Calculated properties

With optB88-vdW//rev-vdW-DF2, we obtain for splitting of CH2CH* into co-products CH2* and CH* on the (211) face of iridium (remark: not checked against measurements) a reaction energy (each species adsorbed separately) of -0.16 eV.
With r²SCAN+rVV10, we obtain for the reaction HfCp2Cl2 → Hf(C5H5)2Cl* + Cl* (HfCp2Cl2 = dichlorobis(cyclopentadienyl)hafnium) at a full inhibitor layer of butanethiol (bound by BuSH → C4H9S* + ½ H2; 6.1 per nm²), less one molecule per cell, on bare Cu(111) slab (1.48 nm² cell) (remark: not checked against measurements; a product has no bond to the surface, and might desorb; a surface atom is drawn up, over an unknown barrier; the inhibitors move aside, over an unknown barrier) a reaction energy (from the separated reactants to the adsorbed products) of 1.10 eV.
With optB88-vdW//rev-vdW-DF2, we obtain for the reaction N2H4* + F* → NH2NH* + HF* on Mo(110) precovered with 10.7 F per nm² (1.12 nm² cell) (remark: not checked against measurements; the layer rearranges into a higher form than its reference, and a lower one may exist; an adsorbed state may be short-lived; the layer has a lower arrangement that the search missed) a reaction energy (each species adsorbed separately) of 0.55 eV.
With optB88-vdW//r²SCAN+rVV10, we obtain for the reaction HfCp(NMe2)3 → Hf(C5H5)(NMe2)2* + NMe2* (HfCp(NMe2)3 = (cyclopentadienyl)tris(dimethylamido)hafnium) at a full inhibitor layer of trimethylamine (bound by NMe3 → C3H8N* + ½ H2; 3.2 per nm²) on bare Ru(0001) slab (1.57 nm² cell) (remark: not checked against measurements; a product has no bond to the surface, and might desorb; other bonds change too; the inhibitors move aside, over an unknown barrier) a reaction energy (from the separated reactants to the adsorbed products) of 0.77 eV.